First-principles data

(1 1 2)-oriented Ag₂HgGeS₄ surface [No. 121], outermost layer 3 S, subsurface Ag₂HgGe, from the bulk band edges by HSE → conduction band minimum below the vacuum level 5.3 eV
(1 0 0)-oriented orthorhombic SmVO₃ surface, outermost layer 2 O, subsurface Sm, from the bulk band edges by r2SCAN+U (remark: 4f levels left out) → conduction band minimum below the vacuum level 3.0 eV
Ba2SeS [R-3m], (10-14) surface, ending in Ba2SeS over Ba2SeS, from the bulk band edges by r2SCAN+rVV10 → conduction band minimum below the vacuum level 2.2 eV
HgCd3Se4 [P-43m], (110) surface, ending in HgCdSe2 over Cd2Se2, from the bulk band edges by r2SCAN+rVV10 → conduction band minimum below the vacuum level 5.4 eV
MgMo2O7 [P21/c], (001) surface, ending in O over O and MgO2, from the bulk band edges by r²SCAN → conduction band minimum below the vacuum level 3.8 eV
(0 1 1)-oriented α-SrCN₂ surface, outermost layer N, subsurface SrC, from the bulk band edges by r²SCAN → conduction band minimum below the vacuum level 0.8 eV
(1 1 0)-oriented MgB₇ surface [No. 74], outermost layer Mg, subsurface 2 B, from the bulk band edges by r²SCAN → conduction band minimum below the vacuum level 3.1 eV
(0 0 1)-oriented tetragonal SrSnO₃ surface [No. 140], outermost layer SrO, subsurface SnO₂, from the bulk band edges by r²SCAN → conduction band minimum below the vacuum level 1.9 eV
(1 0 1̄)-oriented Ca₃Si₂O₇ surface [No. 14], outermost layer O, subsurface O, Ca and SiO, from the bulk band edges by r²SCAN → conduction band minimum below the vacuum level 1.7 eV
LaSiAs3 [Pna21], (100) surface, ending in 2 As over Si, from the bulk band edges by r²SCAN → conduction band minimum below the vacuum level 4.4 eV
KNH2SO3 [Pbcm], (010) surface, ending in 2 O over 2 H, from the bulk band edges by HSE → conduction band minimum below the vacuum level 1.1 eV
(1 1 0)-oriented chalcopyrite BeSiAs₂ surface [No. 122], outermost layer BeSiAs₂, subsurface BeSiAs₂, from the bulk band edges by r²SCAN → conduction band minimum below the vacuum level 4.0 eV